First-principles data

Crystal & System & Theory & Remark & Result \\
\hline
gaseous BCl2(NMe2)⁻ & doublet, anion of: dichloro(dimethylamino)borane & ωB97X-D3(BJ) & the ion is at best metastable & B-Cl distance (center to ligand) 1.876 Å; B-N distance 1.482 Å; Cl-B-Cl angle 110 degrees; Cl-B-N angle 113 degrees \\
gaseous BCl2Br⁻ & doublet, anion of: bromodichloroborane & ωB97X-D3(BJ) & - & B-Cl distance (center to ligand) 1.840 Å; B-Br distance 2.025 Å; Br-B-Cl angle 112 degrees; Cl-B-Cl angle 113 degrees \\
the transition state of the gas-phase addition MoO2Cl2 + BCl3 → MoO(BCl2O)Cl3 & singlet path & ωB97X-D3(BJ) & - & B-Cl distance (breaking bond) 2.00 Å; B-Cl Mayer bond order (breaking bond) 0.68; Mo-Cl distance (forming bond) 2.55 Å; Mo-Cl Mayer bond order (forming bond) 0.64; B-O distance (forming bond) 1.48 Å; B-O Mayer bond order (forming bond) 0.85 \\
gaseous BCl⁺ & doublet, cation of: boron monochloride & ωB97X-D3(BJ) & - & B-Cl distance 1.598 Å \\
gaseous BCl2(SMe) & - & PBE0-D3(BJ) & - & B-Cl distance (centre to ligand) 1.750 Å; B-S distance (centre to ligand) 1.776 Å; intrinsic atomic orbital charge on the central B 0.02 e; Bader charge on the central B 1.93 e \\